{"formula": "FeSc3", "sg": "Cmcm, orthorhombic", "xc": "DFT (r2SCAN)", "volume [Å³ per atom]": 20.8}
{"formula": "InMg2CuSe4", "sg": "I-4, tetragonal", "xc": "DFT (r2SCAN)", "shear modulus [GPa]": 20, "Young's modulus [GPa]": 53}
{"formula": "Sc3GeS2", "sg": "Immm, orthorhombic", "xc": "DFT (r2SCAN)", "volume [Å³ per atom]": 18.9}
{"formula": "Hg2BeTe3", "sg": "Cmc21", "xc": "DFT (r2SCAN)", "bulk modulus [GPa]": 45}
{"formula": "Ag2SnTeS2", "sg": "Imm2", "xc": "DFT (r2SCAN)", "energy of formation [eV per atom]": -0.26}
{"formula": "HfCa4O6", "sg": "R-3c, rhombohedral", "xc": "hybrid DFT (HSE06)", "lattice thermal conductivity along a at 300 K by the Boltzmann equation in HSE06 [W/(m K)]": 1.70, "lattice thermal conductivity along b at 300 K by the Boltzmann equation in HSE06 [W/(m K)]": 1.70, "lattice thermal conductivity along c at 300 K by the Boltzmann equation in HSE06 [W/(m K)]": 3.17, "free path beyond which half of the heat is carried at 300 K by the Boltzmann equation in HSE06 [nm]": 7.3, "mean lattice thermal conductivity with one isotope of each element at 300 K by the Boltzmann equation in HSE06 [W/(m K)]": 2.19, "share of the heat-carrying phonons' scattering that is by four-phonon collisions at 300 K by the Boltzmann equation in HSE06 [%]": 13.6}
{"formula": "Ti4CaSr3O12", "sg": "C2, monoclinic", "case": "(20-3) surface", "xc": "DFT (r2SCAN)", "ionization potential [eV]": 5.72}
{"formula": "In5As3Se3", "sg": "Pmm2, orthorhombic", "xc": "Boltzmann equation in r2SCAN+rVV10", "share of the lattice thermal conductivity that is tunnelling between modes at 300 K by the Boltzmann equation in r2SCAN [%]": 2.92, "mean width of the phonons, as a share of their frequency, at 300 K by the Boltzmann equation in r2SCAN [%]": 1.40, "mean lattice thermal conductivity at 300 K by the Boltzmann equation in r2SCAN [W/(m K)]": 3.16, "mean lattice thermal conductivity in r2SCAN with dispersion forces at 300 K in grains of 20 nm [W/(m K)]": 1.31}
{"formula": "AgPt5", "sg": "P-3m1, trigonal", "xc": "DFT (r2SCAN)", "remark": "the magnetic order is undecided", "net moment [μB per atom]": 0.15}
{"formula": "La2Si3", "sg": "Imm2, orthorhombic", "xc": "r2SCAN+rVV10", "energy of formation [eV per atom]": -0.71}
{"formula": "RbAuTe", "sg": "P63/mmc", "case": "(11-24) surface", "xc": "r2SCAN+rVV10", "surface energy [J/m²]": 0.33}
{"formula": "IrLaSr", "sg": "Pnma, orthorhombic", "xc": "DFT (r2SCAN)", "energy of formation [eV per atom]": -0.50}
{"formula": "NaAsS2", "sg": "P21/c", "xc": "r2SCAN+rVV10", "Fröhlich coupling α of the electrons": 1.18, "binding of the electrons' large polaron [meV]": 41.34, "mass of the electrons' large polaron [mₑ]": 0.882, "Fröhlich coupling α of the holes": 1.27, "binding of the holes' large polaron [meV]": 44.4, "mass of the holes' large polaron [mₑ]": 1.260}
{"formula": "La2PbS4", "sg": "I-42d, tetragonal", "xc": "strained cells' stresses (r2SCAN)", "longitudinal modulus, as AMSET was given it [GPa]": 108}
{"formula": "CoReWB2", "sg": "Imm2, orthorhombic", "case": "(112) surface, no spin", "xc": "DFT (r2SCAN)", "surface energy [J/m²]": 2.88}
{"formula": "ZrTaO4", "sg": "P21/c", "xc": "DFT (r2SCAN)", "remark": "the magnetic order is undecided", "largest atomic moment [μB]": 0.15, "magnetisation [T]": 0.08, "size of the spin polarisation at Fermi level [%]": 31, "lead of parallel spins over the best other order [meV per magnetic atom]": 2}